Within DFT-HSE06, LiCa2Ge3 (Pnnm) (r2SCAN structure, axes c < a < b) is found to have a ballistic conductance per area (across the (001) plane) of 0.305 ×10¹⁵ S/m², a ballistic conductance per area (across the (100) plane) of 0.120 ×10¹⁵ S/m², a ballistic conductance per area (across the (010) plane) of 0.0409 ×10¹⁵ S/m², a ballistic conductance per area (across the (110) plane) of 0.0915 ×10¹⁵ S/m², a ballistic conductance per area (across the (101) plane) of 0.286 ×10¹⁵ S/m² and a ballistic conductance per area (across the (011) plane) of 0.284 ×10¹⁵ S/m².